Simulation summary

Within DFT (PBEsol), trigonal ordered Ga0.75Al0.25P0.875As0.125 [P3m1, trigonal] is found to have an electron band mass of 0.29 mₑ.
hcp Fe [P63/mmc] was studied in WC, where its electronic DOS in a window of about ±0.2 eV centered on the Fermi energy equals 1.141 states/eV per atom and its Fermi-surface average of vF equals 3.917 10⁵ m/s.
tetragonal ThOTe [P4/nmm, tetragonal] was studied in SevenNet-l3i5 (machine-learned potential), where its bulk elastic modulus equals 72 GPa.
orthorhombic FeCoNi2 [Pmma, orthorhombic] (lattice fixed to that of FePtNi2) was studied in DFT (PBEsol) (remark: doubtful), where its electronic DOS in a window of about ±0.2 eV centered on the Fermi energy equals 0.877 states/eV per atom.
Within MACE-MPA-0 (machine-learned potential), orthorhombic ZrTaAl4 [Imma, orthorhombic] is found to have a lowest zone-center optical phonon frequency (negative if imaginary) of 75.84 cm-1.
tetragonal PbTiO3 [P4mm, tetragonal] (+1.6% strain along [110], no Poisson relaxation) was studied in DFT (PBEsol), where its directionally averaged hole effective mass (harmonic mean) equals 0.489 mₑ, its strain energy Es equals 2.418 meV/atom and its longitudinal stress in uniaxial tension (+) or compression (−) equals 4.220 GPa.
trigonal AgCuSnBi [P3m1, trigonal] was studied in MACE-MPA-0 (machine-learned potential), where its bulk elastic modulus equals 52 GPa.
Within DFT (PBE), SrCo2As2 [I4/mmm] is found to have a volume per atom of 18 Å³ per atom.